We ran r2SCAN on an O atom (bonded to 2 Ga and 1 Zn; 3.56 Å from the defect) at interstitial H (charge +1; as a hydroxyl; nearest metals Ga at 2.4 Å, Zn at 2.6 Å, In at 3.0 Å, Ga at 3.1 Å and Zn at 3.3 Å) in amorphous In-Ga-Zn oxide (In:Ga:Zn = 1:3:2) (remark: such values missed their lab check; a learned potential made the glass) and found that its quadrupole coupling C_Q of ¹⁷O is 5.66 MHz and its field-gradient asymmetry η is 0.39.